Calculated properties

compound	symmetry	system	method	result
Ta3WMo2	P4/mmm	-	r2SCAN+SOC	DOS within ~0.2 eV of EF 0.699 states/eV per atom
ordered Sn0.5Ge0.5	P-6m2	Si at the Ge position (Si_Ge) (site 3 of 3), x_Si = 4.17%	DFT (PBEsol)	computed E_gap (HOMO-LUMO) 0.000 eV